DFT results

4H-SiC in P63mc, Os on Si's site, 4H polytype, charge +1, spin 1/2, on the quasi-cubic site of Si, about Cs symmetry, nucleus: Os with 4 C at 1.95 to 1.98 Å, part of the defect and with the most spin by PBEsol on HSE06 geometries => spin density integrated over the atom's Voronoi cell 0.549 electrons
monoclinic HfO2 in P21/c, Sr on Hf's site, charge -1, spin 1/2, about C1 symmetry, nucleus: Hf with 7 O at 2.02 to 2.43 Å, 2.02 Å from the atom with the most spin by PBEsol on HSE06 geometries (remark: this charge is never the stable one) => spin density integrated over the atom's Voronoi cell -0.011 electrons